DFT results

Cu at the Σ7 (21-30)[0001] symmetric tilt grain boundary in hcp Ru, substituting on the most open Ru site, one solute atom per 0.61 nm²
functional: r²SCAN
remark: this method missed its lab check
solute segregation energy, referenced to a substitutional site in bulk Ru (negative values favour segregation): -0.58 eV

amorphous Si3N4 with 4.3×10¹⁴ cm⁻² NH2 and 4.3×10¹⁴ cm⁻² NH, reaction N-H* + Ru(dmpd)2 → N-Ru(dmpd)* + Hdmpd (Ru(dmpd)2 = bis(2,4-dimethylpentadienyl)ruthenium), at a gas pressure of 10 Pa, in a 1.16 nm² simulation cell
functional: transition-state theory on r2SCAN+rVV10
remark: this method missed its lab check on sticking probabilities; its edge-sharing tetrahedra may be unusually reactive; one patch of a glass that a learned potential made; the slab has a lower form
Arrhenius activation energy E_a with the adsorbed state as initial state, T = 250 °C: 1.07 eV
log₁₀ of the Arrhenius prefactor for the surface reaction starting from the adsorbed state, in s⁻¹, at 250 °C: 11.7
log10 k_fwd (k_fwd in s⁻¹, adsorbed reactant) at 250 °C: 1.3
log10(k_rev/s⁻¹) at 250 °C: 8.7
log10 of the reaction probability per surface collision at 250 °C: -10.5

gas-phase RuH(CO)2 fragmentation yielding RuH(CO) and CO
functional: PBE0-D3(BJ)//ωB97X-D3(BJ)
remark: not checked against measurements
bond strength (BDE, 0 K): 1.79 eV

hydroxylated α-cristobalite SiO2(101) (single silanols, 4.9 OH/nm²), surface O atom (bonded to H and Si, and to Hf of the adsorbate; 0.1 Å above the adsorbate-free surface's top heavy atom) beside the adsorbed product of the step O-Hf(NEt2)3* + H → O-Hf(NEt2)2(NEtCHMe)* + H2 (earlier: Hf(NEt2)4 binds at O-H and loses NEt2 as HNEt2), adsorbate coverage of 0.61 per nm²
functional: r2SCAN ΔSCF on r2SCAN+rVV10 geometries
remark: its lab check passed, but had no case like this; the product may have lower forms
E_B(O 1s) (adsorbate-free surface E_vac = 0, calibrated to one experimental line): 538.33 eV
ΔE_B(O 1s) relative to the substrate line: 0.36 eV
O 1s XPS shift due to initial-state effects, measured from the substrate's own peak: 0.68 eV
core-hole screening contribution to the O 1s BE shift relative to the substrate signal: -0.32 eV

polar orthorhombic (Pca21) Hf0.5Zr0.5O2 with Ge on 6.25% of the cation sites, (111) film at +1% biaxial strain, one quasi-random Hf15Zr15Ge2O64 cell
functional: r2SCAN+rVV10
average effective coordination number of O: 3.2
average length of bonds to O: 2.112 Å

Σ21 (4-21)[11-2] symmetric tilt grain boundary in rock-salt TiC
functional: r²SCAN
remark: not checked against measurements
ideal work of separation referenced to relaxed pristine surfaces: 4.49 J/m²
energy per unit area to cleave the defect-free crystal along the boundary planes: 7.08 J/m²

a Si dangling bond (backed by one Ge, one O and one Si) with added S near the interface of HfO2/SiO2 on Si0.75Ge0.25(001) strained to Si, 0.6 Å into the Si0.75Ge0.25 from interface 1, the upper (001) face of Si0.75Ge0.25 against SiO2
functional: HISS
remark: one site in one model; a metastable level in HSE06; a lower structure may be missing; the same calculation in HSE06 missed its lab check
(0/-1) charge transition level above the VBM of Si0.75Ge0.25: 0.39 eV

dissociation of adsorbed SiBrCl3 into SiBrCl2* and Cl* on Si-terminated C54 TiSi2(111)
functional: harmonic transition-state theory on r2SCAN+rVV10//rev-vdW-DF2
remark: the same calculation in rev-vdW-DF2 missed its lab check on barriers
log10 of the forward rate constant in s⁻¹ at 200 °C: 5.2
log10 of the forward rate constant in s⁻¹ at 300 °C: 6.5
log10 of the forward rate constant in s⁻¹ at 400 °C: 7.4
log10 of the reverse reaction rate per site in s⁻¹ at unit coverages and 300 °C: 0.5
log10 of the probability of reaction per surface impingement from the gas at 300 °C: -6.8

gas-phase RuI(CO) fragmentation yielding RuI and CO
functional: CCSD(T)//ωB97X-D3(BJ)
remark: not checked against measurements; a ground state's spin is unsure
bond strength (BDE, 0 K): 1.87 eV

GaN (0001) growth surface, 2×2, with N adatoms and H surface coverage, reaction H(g) + H* → H2(g) (abstraction by a radical) at a surface N adatom, 1.05 nm² simulation cell
functional: r2SCAN+rVV10
zero-point energy correction to the activation energy from the adsorbed state: -0.03 eV
zero-point vibrational contribution to the energy of the activated complex, relative to the separated reactants: -0.03 eV
change in the pre-reaction adsorption energy on including ZPE: 0.00 eV
zero-point vibrational contribution to the energy of reaction, from isolated reactants to isolated products: -0.04 eV

Mg-doped wurtzite ZnO with Mg on 16.7% of cation sites, (0001) layer biaxially strained by +2%, one quasi-random Zn40Mg8O48 structure, one polar domain
functional: r2SCAN+rVV10
remark: not checked against measurements
33 component of the piezoelectric stress tensor e: 1.74 C m⁻²
31 component of the piezoelectric stress tensor e: -0.54 C m⁻²
15 component of the piezoelectric stress tensor e: -0.42 C m⁻²
effective piezoelectric stress coefficient e31,f of a clamped film: -1.68 C m⁻²

gaseous NiCl2(OMe2)⁺, doublet, cation of: dichloro(dimethyl ether)nickel
functional: ωB97X-D3(BJ)
remark: a ground state's spin is unsure
smallest nickel–chlorine internuclear separation (central atom to ligand): 2.122 Å
longest centre–ligand distance r_max(Ni–Cl): 2.188 Å
r(Ni-O): 1.889 Å
θ(Cl–Ni–Cl): 75 degrees
smallest angle between Ni–Cl and Ni–O bonds at the same Ni atom: 115 degrees
max. bond angle Cl-Ni-O: 149 degrees

AlN [P63mc], ordered alloy with Sn on 1 of 8 Al sites, wurtzite structure, neutral Al7SnN8 cell of symmetry P3m1, in tension along [0001], other stresses relaxed
functional: GGA-PBEsol
remark: not checked against measurements; earlier instabilities weren't tested
ideal tensile strength σ_ideal at the first Cauchy stress maximum: 29.7 GPa
ε_eng at peak tensile stress: 12.5 %
change in ideal tensile strength relative to the pure host: -27.6 %

bare (0001)-oriented α-Al2O3 substrate, ordered monolayer of the carboxylic acid C12H22O2 (R-COOH → RCOO* + H*, R = undec-10-enyl, H* on a surface anion)
functional: rev-vdW-DF2
remark: this kind of calculation missed its lab check
surface coverage that minimizes the energy per molecule (out of 2.56, 3.41 and 5.11): 3.41 molecules/nm²

monoclinic (P21/c) HfO2 with Al on 6.25% of the cation sites and compensating vacancies on 1.56% of the O sites, clamped to the polar phase's (001) plane at 0% biaxial strain, in its own lowest orientation, one quasi-random Hf30Al2O63 cell
functional: r²SCAN
remark: not checked against measurements
shortest lattice parameter of the pseudocubic cell: 5.010 Å
intermediate pseudocubic lattice constant: 5.244 Å
longest pseudocubic lattice constant: 5.268 Å

(111)-oriented Si surface capped with H atoms, reaction SiH3(g) + H* → SiH4(g) (abstraction by a radical) at a surface Si atom, computational cell spanning 1.15 nm^2
functional: HSE06-D3(BJ)//r2SCAN+rVV10
remark: its k-points omit Γ, so the gap may be too wide
theoretical E_gap (thin slab, incl. surface states, before reaction): 1.68 eV
E_HOMO (slab, vs. vacuum, before reaction): -5.24 eV
E_LUMO of the slab vs. vacuum (before the step): -3.56 eV
theoretical gap between the highest occupied and lowest unoccupied levels of the reacted thin slab (surface states included, any gaseous product removed): 1.43 eV
vacuum-referenced highest occupied level of the reacted slab once any volatile product has desorbed: -5.24 eV
vacuum-referenced LUMO level of the slab after the step and desorption of any gaseous product: -3.81 eV

elementary step C2H5* → C2H4* + H* on the Si-terminated (011) surface of MnP-type RhSi (axes b < a < c)
functional: r2SCAN+rVV10//rev-vdW-DF2
remark: not checked against measurements
reaction energy at infinite separation of the adsorbed species: 0.60 eV

amorphous HfO2 with 6.7 OH/nm², reaction O-[C3H9Si]* + MoO2Cl2 → O-MoOCl2(O[C3H9Si])* at a full inhibitor layer of (dimethylamino)trimethylsilane (bound by SiMe3(NMe2) + H* → SiC3H9* + C2H7N; 2.5 per nm²), less one molecule per cell,, 1.19 nm² periodic slab model
functional: r2SCAN+rVV10
remark: not checked against measurements; one patch of a glass that a learned potential made
transition-state level, with the zero of energy at the separated reactants: 0.53 eV
activation barrier from the adsorbed state: 2.14 eV
E(adsorbed products) − E(separated reactants): -1.46 eV

cubic diamond (Fd-3m) with 1.56% substitution of C by B (dopant density 2.8×10²¹ cm⁻³), periodic neutral impurities, r2SCAN lattice of the undoped host, spin-orbit coupling neglected
functional: LAK on r2SCAN geometries
remark: the same calculation in HSE06 missed its lab check
optical m* (undoped host, RBA, same hole density p): 0.514 m0
unscreened plasma energy E_p for an equal density of holes in the frozen band structure of the undoped crystal: 2.73 eV

H-covered Ge(110), reaction AsH3(g) + H* → AsH2* + H2(g) (exchange with a surface group; the two bonds swap partners) at a surface Ge atom, 1.36 nm² cell
functional: ωB97M-V//r2SCAN+rVV10
remark: not checked against measurements
precursor-state adsorption energy before reaction (negative = bound): -0.18 eV
energy change on going from the separated reactants to the separated products: -0.44 eV
E(adsorbed products) − E(separated reactants), before desorption: -0.49 eV
desorption energy of the gas-phase product: 0.05 eV

reaction RhCp(CO)* → Rh(Cp)* + CO* on Al/Rh-terminated RhAl(110)
functional: rev-vdW-DF2
breaking Rh-C bond distance at the TS: 2.92 Å
TS imaginary mode frequency with a frozen slab (absolute value): 143 cm⁻¹
net charge on the adsorbate at the saddle point (Bader partitioning): -1.07 e
zero-point energy correction to the forward activation energy: -0.03 eV

Sc-doped polar orthorhombic Hf0.5Zr0.5O2 (Pca2₁) with Sc on 12.5% of cation sites and charge-compensating vacancies on 3.12% of O sites, (111)-oriented film at +2% biaxial strain, single Hf14Zr14Sc4O62 special quasirandom structure
functional: r2SCAN+rVV10
remark: the polar phase is strongly distorted
theoretical density: 7.523 g cm⁻³
effective frequency of the polar lattice vibrations: 239 cm⁻¹

N_Si–H complex near the Si(001)/Al2O3 interface, top interface Al2O3/Si(001), no. 1, 3.5 Å on the Si side
functional: r²SCAN
remark: one site in one model; the passivant doesn't stay bonded at the defect; not checked against measurements
binding energy of H relative to a free H atom (positive if bound), charge state 0 before and after binding: 3.05 eV
binding energy E_b with respect to a free H atom (E_F at Si mid-gap, E_b > 0 if bound): 3.05 eV
dissociation energy to release a free H atom with the Fermi level at the CBM of Si (positive if bound): 2.91 eV

monoclinic (P21/c) ZrO2 with Si on 3.12% of the cation sites and uncompensated vacancies on 1.56% of the O sites, stress-free, one quasi-random Zr31SiO63 cell
functional: LDA
remark: not checked against measurements
tr(ε^S)/3 (static, relative): 19.2
mean high-frequency relative permittivity: 5.52
smallest eigenvalue of the static ε_r tensor at zero strain change: 15.9
intermediate principal value of the clamped static dielectric tensor: 19.8
largest principal static ε_r at constant strain: 21.9